Computed values

Within PET-MAD-S 1.6 (machine-learned potential), rhombohedral Ag₃AuTeSe [R3] ((0001) biaxial strain, ε = -1.6%) is found to have a strain energy Es of 2.867 meV/atom and a mean in-plane normal stress in the tension-positive convention of -1.183 GPa.
Within DFT (r2SCAN), tetragonal Ag₂HgGeS₄ [I4̄2m] (-3% equibiaxial strain in (001), other strain components zero) is found to have a strain energy Es of 17.99 meV/atom and a mean in-plane normal stress in the tension-positive convention of -4.448 GPa.